Calculated properties

* gamma-PdCl2 (space group P21/c), sheet, 2 layers: rev-vdW-DF2 E_vac − E_VBM 6.44 eV
* orthorhombic Li5NBr2(010) (space group Immm), 14.9 Å thick layer: r2SCAN E_vac − E_VBM 3.10 eV
* monoclinic CdZn4Te5(010) (space group Cm), 8.7 Å thick layer: r2SCAN E_vac − E_VBM 5.48 eV
* monoclinic In2Ga3N3As2(010) (space group Cm), 5.4 Å thick layer: r2SCAN+D3(BJ)-ATM E_vac − E_VBM 5.33 eV
* In2Ga2N3As (space group R3m), (11-20) surface, 3.5 Å film: PBEsol E_vac − E_VBM 5.52 eV
* trigonal Ga2Al2P3As(11-20) (space group P3m1), 3.9 Å thick layer: PBEsol E_vac − E_VBM 5.83 eV
* monoclinic Al2Ge2O7(010) (space group P2_1/c), 14.4 Å thick layer: HSEsol E_vac − E_VBM 9.07 eV
* MgSbSe2I (space group C2/m), (100) surface, 13.2 Å film: r2SCAN E_vac − E_VBM 5.69 eV
* trigonal MgYCuP2(11-20) (space group P3m1), 16.0 Å thick layer: r2SCAN E_vac − E_VBM 3.88 eV
* monoclinic HfSSe (space group P2_1/m), 2D slab, 1L: HSE06+D3(BJ) E_vac − E_VBM 6.37 eV
* orthorhombic KPbF2Br(110) (space group Cmcm), 10.8 Å thick layer: HSE06 E_vac − E_VBM 6.07 eV
* monoclinic USbAsO6 (space group Cm), 2D slab, 1L: HISS (remark: doubtful) E_vac − E_VBM 7.36 eV